First-principles data

Within r2SCAN+D3(BJ), CO2 (Pnma) is found to have a formation energy of -1.40 eV per atom.
Ta3Ge (I-4) (in the Ta3Si lattice) was studied in DFT (r2SCAN), where its elastic constant C33 equals 403.8 GPa, its elastic constant C44 equals 73.32 GPa, its Poisson's ratio (Hill average) equals 0.339, its longitudinal speed of sound in a polycrystal equals 4.791 km/s, its transverse speed of sound in a polycrystal equals 2.365 km/s and its elastic Debye temperature equals 308.6 K.
AlInGe2O7 (C2/m) was studied in DFT-PBEsol, where its density equals 5.207 g/cm³, its mean distance to the nearest neighbour equals 1.801 Å, its lattice constant a equals 10.47 Å, its lattice constant b equals 8.403 Å, its lattice constant c equals 6.385 Å and its β of the conventional cell equals 115.0 °.
Within DFT (r2SCAN), InFeHf2 (P4/mmm) (remark: doubtful) is found to have a mean Fermi velocity of 2.785 10⁵ m/s.
Within DD-r2SCANH, C8H32N4O16P4 (I-4) is found to have a computed band gap of 10.12 eV.
RhNiCo2W2 (C2) ((001) biaxial strain, ε = +0.8%) was studied in DFT (r2SCAN), where its lattice constant a equals 4.519 Å, its lattice constant b equals 7.987 Å, its lattice constant c equals 4.458 Å, its density equals 14.02 g/cm³, its mean distance to the nearest neighbour equals 2.577 Å and its shortest distance from Co to its first shell of neighbours equals 2.562 Å.
Within DFT-PBEsol, C4H12I4N2 (P-1) (under an applied pressure of 1.5 GPa) is found to have a computed band gap of 1.70 eV.
Na2HgSiSSe3 (Cm) was studied in hybrid DFT (HSE06), where its mean distance from the Na site to its 4 nearest neighbours equals 2.922 Å.
Within DFT (LDA), InBN2 (C2/m) is found to have a computed band gap of 0.19 eV.
Within DFT (r2SCAN), NiPd2CoFe4 (I4/mmm) ((001) biaxial strain, ε = +2.4%) is found to have a net magnetic moment of 1.94 μB per atom.
Within hybrid DFT (HSE06), a sheet of CrOCl (uniaxial ΔL/L0 = +1% along the in-plane direction orthogonal to a shortest lattice vector) is found to have a computed band gap of 3.42 eV.
Within rev-vdW-DF2, TiSn2Te6 (C2/m) is found to have a mean distance from the Sn site to its 6 nearest neighbours of 3.025 Å.